Calculated properties

## single Ru adatom on the Cu_0.75Ni_0.25 top layer of Cu(100)
transition-state theory on r²SCAN+rVV10 results
remark: not checked against measurements; the added element's arrangement is assumed; the prefactor is assumed, and may be tenfold off
kex per path, adatom ↔ surface atom (T = 25 °C): 0.011 s⁻¹
kex per path, adatom ↔ surface atom (T = 100 °C): 9.6 s⁻¹
kex per path, adatom ↔ surface atom (T = 250 °C): 21000 s⁻¹
kex per path, adatom ↔ surface atom (T = 400 °C): 1.5e+06 s⁻¹